DFT results

- amorphous SiO2 with 4.1 OH per nm², reaction O-H* + Ru(EtCp)(dmpd) → O-Ru(EtCp)* + Hdmpd (Ru(EtCp)(dmpd) = (2,4-dimethylpentadienyl)(ethylcyclopentadienyl)ruthenium) at a full inhibitor layer of (dimethylamino)trimethylsilane (bound by SiMe3(NMe2) + H* → SiC3H9* + C2H7N; 2.8 per nm²), less one molecule per cell,, 1.45 nm² cell: r2SCAN+rVV10 (remark: not checked against measurements; one patch of a glass that a learned potential made; the slab has a lower form; the top may be a constrained point on the way into the layer) saddle-point energy relative to the isolated reactants 0.99 eV, transition-state destabilization by the inhibitor (positive if raised), inhibited minus uninhibited surface at their respective best sites 1.55 eV
- one In atom on a free-standing 1H-MoS$_2$ sheet with a MoS3 vacancy complex cut from the top side, three S neighbours of the missing Mo being absent, TS for passing through the sheet: r2SCAN+rVV10 energy cost of deforming the sheet 2.04 eV